Simulation summary

## 4H-carborundum in P6_3mc, (Sc_Si + C_i) complex, 4H polytype, charge -2, spin 1/2, on the quasi-cubic site of Si, about Cs symmetry, nucleus: Si with 4 C at 1.86 to 1.89 Å, 4.41 Å from the atom with the most spin, mean of 2 alike
HSE results
remark: the isotropic part lacks core polarization
weakest principal silicon-29 hyperfine coupling: -10.7 MHz
middle principal silicon-29 HFC value by magnitude: -10.8 MHz
²⁹Si A-tensor eigenvalue of greatest magnitude: -15.2 MHz

## diamond cubic Si in Fd-3m, Ge on Si's site next to Se on Si's site, charge +1, spin 1/2, about C3v symmetry, nucleus: Si with 4 Si at 2.35 to 2.36 Å, 3.67 Å from the atom with the most spin, mean of 3 alike
HSE results
remark: probably depends on the cell's size; the isotropic part lacks core polarization
weakest principal silicon-29 hyperfine coupling: -9.46 MHz
middle principal silicon-29 HFC value by magnitude: -10.3 MHz
²⁹Si A-tensor eigenvalue of greatest magnitude: -11.7 MHz

## beta-trisilicon tetranitride in P6_3/m, (Al_Si + Si_N) complex, charge +1, spin 1/2, on the N site with 3 Si at a mean 1.73 Å, about C1 symmetry, nucleus: Si with 3 N at 1.71 to 1.73 Å and 1 Si at 2.21 Å, 2.21 Å from the atom with the most spin
HSE results
remark: this charge is never the stable one; the isotropic part lacks core polarization
weakest principal silicon-29 hyperfine coupling: -18.6 MHz
middle principal silicon-29 HFC value by magnitude: -19.7 MHz
²⁹Si A-tensor eigenvalue of greatest magnitude: -32.9 MHz